DFT results

DFT (r2SCAN) gives tetragonal FeRh3 [I4/mmm] a d(log moment)/d(log volume) of 0.68 and an incompressibility K of 241 GPa. DFT (r2SCAN) predicts that Fe4AuAl5 [P4/mmm] has a d(log moment)/d(log volume) of 2.22 and an incompressibility K of 121 GPa. DFT (r2SCAN) predicts that cubic VCo7 [Fm-3m] has a d(log moment)/d(log volume) of 0.96 and an incompressibility K of 178 GPa. DFT (r2SCAN) gives monoclinic Bi2CuTiO6 [P2_1/c] a d(log moment)/d(log volume) of 0.19 and an incompressibility K of 110 GPa. DFT (r2SCAN) gives tetragonal Sc2CoRh [P4/mmm] a d(log moment)/d(log volume) of 2.10 and an incompressibility K of 123 GPa. DFT (r2SCAN) gives cubic MgNbFe4 [F-43m] a d(log moment)/d(log volume) of 1.25 and an incompressibility K of 142 GPa. DFT (r2SCAN) gives Sr6ZnRu2O12 [C2/m] a d(log moment)/d(log volume) of 0.36 and an incompressibility K of 123 GPa. DFT (r2SCAN) predicts that Zr2V3Ge4 [Pnma] has a d(log moment)/d(log volume) of 9.66 and an incompressibility K of 135 GPa. DFT (r2SCAN) predicts that orthorhombic ScNiRhAu [Pmmm] has a d(log moment)/d(log volume) of 1.26 and an incompressibility K of 170 GPa. r2SCAN+U gives cubic La8CuMn7O24 [Pm-3m] a d(log moment)/d(log volume) of 0.32 and an incompressibility K of 189 GPa. DFT (r2SCAN) predicts that tetragonal ZrTiGe [P4/nmm] has a d(log moment)/d(log volume) of 1.13 and an incompressibility K of 133 GPa. DFT (r2SCAN) gives Fe2AuAl3 [P4/mmm] a d(log moment)/d(log volume) of 2.91 and an incompressibility K of 127 GPa. DFT (r2SCAN) predicts that TiFeCo2 [Fm-3m] has a d(log moment)/d(log volume) of 0.74 and an incompressibility K of 179 GPa. DFT (r2SCAN) gives monoclinic BaFeN3 [C2/m] a d(log moment)/d(log volume) of 0.32 and an incompressibility K of 40.7 GPa. DFT (r2SCAN) predicts that monoclinic Co5Zn [C2/m] has a d(log moment)/d(log volume) of 0.47 and an incompressibility K of 189 GPa. DFT (r2SCAN) predicts that orthorhombic BaCaMg [Imma] has a d(log moment)/d(log volume) of -0.02 and an incompressibility K of 16.3 GPa. DFT (r2SCAN) gives Sc4CN [P2/m] a d(log moment)/d(log volume) of 0.07 and an incompressibility K of 92.5 GPa. DFT (r2SCAN) gives monoclinic Y4CoGa [C2/c] a d(log moment)/d(log volume) of 1.21 and an incompressibility K of 47.5 GPa. r2SCAN+U gives CaMn3O6 [Cmc21] a d(log moment)/d(log volume) of 0.16 and an incompressibility K of 97.1 GPa. DFT (r2SCAN) predicts that L12-ordered Mn3Ir has a d(log moment)/d(log volume) of 0.74 and an incompressibility K of 142 GPa. DFT (r2SCAN) gives rhombohedral MnNi4Zn3 [R-3m] a d(log moment)/d(log volume) of 0.57 and an incompressibility K of 163 GPa. DFT (r2SCAN) predicts that tetragonal FePdAl2 [P4/mmm] has a d(log moment)/d(log volume) of 4.01 and an incompressibility K of 146 GPa. DFT (r2SCAN) predicts that Zr3Mn2Cu [P4/mmm] has a d(log moment)/d(log volume) of 0.91 and an incompressibility K of 92.4 GPa. DFT (r2SCAN) predicts that VPt9In2 [P4/mmm] has a d(log moment)/d(log volume) of 2.00 and an incompressibility K of 229 GPa. DFT (r2SCAN) predicts that cubic TiNi4Pt [F-43m] has a d(log moment)/d(log volume) of 2.52 and an incompressibility K of 225 GPa. DFT (r2SCAN) predicts that Mn2TiS4 [Cm] has a d(log moment)/d(log volume) of 0.35 and an incompressibility K of 59.3 GPa. DFT (r2SCAN) gives tetragonal MoNi12Zn3 [P4/mmm] a d(log moment)/d(log volume) of 1.02 and an incompressibility K of 206 GPa. DFT (r2SCAN) predicts that monoclinic Y2ZnInAl [P2_1/m] has a d(log moment)/d(log volume) of 0.55 and an incompressibility K of 66.2 GPa. DFT (r2SCAN) gives tetragonal Ti2AuZn2 [P4/mbm] a d(log moment)/d(log volume) of 9.57 and an incompressibility K of 123 GPa. DFT (r2SCAN) gives tetragonal V2CrAl [P4/mmm] a d(log moment)/d(log volume) of 3.10 and an incompressibility K of 119 GPa. DFT (r2SCAN) gives tetragonal Sc12In3Ga [P4/mmm] a d(log moment)/d(log volume) of 0.17 and an incompressibility K of 66.0 GPa. r2SCAN+rVV10 gives CoAuTe4 [P2/m] a d(log moment)/d(log volume) of -0.82 and an incompressibility K of 37.5 GPa.